Computed values

r²SCAN predicts that Ga1 Ge3 Rh4 Sr2 (#115) has a real part ε_1 of the complex permittivity for 633 nm light of -5.6 and an imaginary relative permittivity (2nk) at 633 nm of 13.
r²SCAN predicts that Al16 Mg6 Ni7 (#225) has a real part ε_1 of the complex permittivity for 633 nm light of -5.7 and an imaginary relative permittivity (2nk) at 633 nm of 28.
r²SCAN predicts that Au1 Rh1 Ta2 (#123) has a real part ε_1 of the complex permittivity for 633 nm light of -5.5 and an imaginary relative permittivity (2nk) at 633 nm of 25.
r²SCAN gives Ga10 Ni1 Y3 (#47) a real part ε_1 of the complex permittivity for 633 nm light of 3.0 and an imaginary relative permittivity (2nk) at 633 nm of 27.